{"compound": "interstitial hydrogen in amorphous gallium zinc oxide (Ga:Zn = 1:1)", "method": "r²SCAN + transition-state theory", "remark": "a learned potential made the glass; the activation energy is too high, to judge by measurements", "σ(Ea) of the defect diffusivity across samples, q = +1, T = 100–400 °C [eV]": 0.11}
{"compound": "interstitial H in a-InGaZnO4 cooled at a rate of 270 K ps⁻¹", "method": "HSE06 + transition-state theory with r²SCAN prefactors", "remark": "a learned potential made the glass; the activation energy is too high, to judge by measurements", "σ(Ea) of the defect diffusivity across samples, q = +1, T = 100–400 °C [eV]": 0.20}
{"compound": "interstitial hydrogen in amorphous gallium zinc oxide (Ga:Zn = 1:2)", "method": "HSE06 + transition-state theory with r²SCAN prefactors", "remark": "a learned potential made the glass; the activation energy is too high, to judge by measurements", "σ(Ea) of the defect diffusivity across samples, q = +1, T = 100–400 °C [eV]": 0.11}
{"compound": "interstitial hydrogen in amorphous indium zinc oxide (In:Zn = 1:5)", "method": "DD-PBE0 + transition-state theory with r²SCAN prefactors", "remark": "a learned potential made the glass; the activation energy is too high, to judge by measurements", "σ(Ea) of the defect diffusivity across samples, q = +1, T = 100–400 °C [eV]": 0.16}
{"compound": "an O vacancy in amorphous In-Ga oxide (In:Ga = 2:1)", "method": "HISS + transition-state theory with r²SCAN prefactors", "remark": "a learned potential made the glass; not checked against measurements", "σ(Ea) of the defect diffusivity across samples, q = +2, T = 100–400 °C [eV]": 0.27}
{"compound": "O-vacancy defect in amorphous In2O3", "method": "r²SCAN + transition-state theory", "remark": "a learned potential made the glass; not checked against measurements", "σ(Ea) of the defect diffusivity across samples, q = +2, T = 100–400 °C [eV]": 0.26}
{"compound": "O vacancy in amorphous Ga–Zn–O with a cation ratio Ga:Zn of 5:1", "method": "DD-PBE0 + transition-state theory with r²SCAN prefactors", "remark": "a learned potential made the glass; not checked against measurements", "σ(Ea) of the defect diffusivity across samples, q = +2, T = 100–400 °C [eV]": 0.28}
{"compound": "O vacancy in amorphous In–Zn–O with a cation ratio In:Zn of 2:1", "method": "r²SCAN + transition-state theory", "remark": "a learned potential made the glass; not checked against measurements", "σ(Ea) of the defect diffusivity across samples, q = +2, T = 100–400 °C [eV]": 0.31}
{"compound": "H at an interstitial site in amorphous In-Ga-Zn oxide (In:Ga:Zn = 5:1:6 at. ratio)", "method": "HISS + transition-state theory with r²SCAN prefactors", "remark": "a learned potential made the glass; the activation energy is too high, to judge by measurements", "σ(Ea) of the defect diffusivity across samples, q = +1, T = 100–400 °C [eV]": 0.11}
{"compound": "V_O in a-In-Ga-Zn-O (In:Ga:Zn = 1:3:6)", "method": "HSE06 + transition-state theory with r²SCAN prefactors", "remark": "a learned potential made the glass; not checked against measurements", "σ(Ea) of the defect diffusivity across samples, q = +2, T = 100–400 °C [eV]": 0.29}
{"compound": "O vacancy in amorphous In–Zn–O with a cation ratio In:Zn of 1:2", "method": "DD-PBE0 + transition-state theory with r²SCAN prefactors", "remark": "a learned potential made the glass; not checked against measurements", "σ(Ea) of the defect diffusivity across samples, q = +2, T = 100–400 °C [eV]": 0.13}
{"compound": "interstitial H in amorphous Ga-Zn oxide (Ga:Zn = 2:1)", "method": "HSE06 (relaxed in HSE06) + transition-state theory with r²SCAN prefactors", "remark": "a learned potential made the glass; the activation energy is too high, to judge by measurements", "σ(Ea) of the defect diffusivity across samples, q = +1, T = 100–400 °C [eV]": 0.11}
{"compound": "an O vacancy in amorphous In-Ga-Zn oxide (In:Ga:Zn = 1:1:4)", "method": "HSE06 + transition-state theory with r²SCAN prefactors", "remark": "a learned potential made the glass; not checked against measurements", "σ(Ea) of the defect diffusivity across samples, q = +2, T = 100–400 °C [eV]": 0.14}
{"compound": "V_O in a-In-Ga-Zn-O (In:Ga:Zn = 1:2:1)", "method": "HSE06 + transition-state theory with r²SCAN prefactors", "remark": "a learned potential made the glass; not checked against measurements", "σ(Ea) of the defect diffusivity across samples, q = +2, T = 100–400 °C [eV]": 0.25}
{"compound": "V_O in a-In-Ga-Zn-O (In:Ga:Zn = 5:1:3)", "method": "HSE06 (relaxed in HSE06) + transition-state theory with r²SCAN prefactors", "remark": "a learned potential made the glass; not checked against measurements", "σ(Ea) of the defect diffusivity across samples, q = +2, T = 100–400 °C [eV]": 0.23}
{"compound": "an O vacancy in amorphous Ga-Zn oxide (Ga:Zn = 1:5)", "method": "HSE06 (relaxed in HSE06) + transition-state theory with r²SCAN prefactors", "remark": "a learned potential made the glass; not checked against measurements", "σ(Ea) of the defect diffusivity across samples, q = +2, T = 100–400 °C [eV]": 0.18}
{"compound": "an O vacancy in amorphous In-Ga-Zn oxide (In:Ga:Zn = 4:2:3)", "method": "r²SCAN + transition-state theory", "remark": "a learned potential made the glass; not checked against measurements", "σ(Ea) of the defect diffusivity across samples, q = +2, T = 100–400 °C [eV]": 0.15}
{"compound": "H interstitial in amorphous Ga2O3", "method": "r²SCAN + transition-state theory", "remark": "a learned potential made the glass; the activation energy is too high, to judge by measurements", "σ(Ea) of the defect diffusivity across samples, q = +1, T = 100–400 °C [eV]": 0.17}
{"compound": "an O vacancy in amorphous In-Ga-Zn oxide (In:Ga:Zn = 1:3:2)", "method": "HISS + transition-state theory with r²SCAN prefactors", "remark": "a learned potential made the glass; not checked against measurements", "σ(Ea) of the defect diffusivity across samples, q = +2, T = 100–400 °C [eV]": 0.28}
{"compound": "an O vacancy in amorphous In-Ga oxide (In:Ga = 1:2)", "method": "r²SCAN + transition-state theory", "remark": "a learned potential made the glass; not checked against measurements", "σ(Ea) of the defect diffusivity across samples, q = +2, T = 100–400 °C [eV]": 0.40}
{"compound": "H at an interstitial site in amorphous In-Ga-Zn oxide (In:Ga:Zn = 3:2:1 at. ratio)", "method": "DD-PBE0 + transition-state theory with r²SCAN prefactors", "remark": "a learned potential made the glass; the activation energy is too high, to judge by measurements", "σ(Ea) of the defect diffusivity across samples, q = +1, T = 100–400 °C [eV]": 0.19}
{"compound": "interstitial hydrogen in amorphous indium zinc oxide (In:Zn = 1:1)", "method": "r²SCAN + transition-state theory", "remark": "a learned potential made the glass; the activation energy is too high, to judge by measurements", "σ(Ea) of the defect diffusivity across samples, q = +1, T = 100–400 °C [eV]": 0.17}
{"compound": "V_O in a-In-Ga-Zn-O (In:Ga:Zn = 2:1:3)", "method": "HSE06 (relaxed in HSE06) + transition-state theory with r²SCAN prefactors", "remark": "a learned potential made the glass; not checked against measurements", "σ(Ea) of the defect diffusivity across samples, q = +2, T = 100–400 °C [eV]": 0.29}
{"compound": "O vacancy in amorphous In–Zn–O with a cation ratio In:Zn of 1:3", "method": "HSE06 (relaxed in HSE06) + transition-state theory with r²SCAN prefactors", "remark": "a learned potential made the glass; not checked against measurements", "σ(Ea) of the defect diffusivity across samples, q = +2, T = 100–400 °C [eV]": 0.27}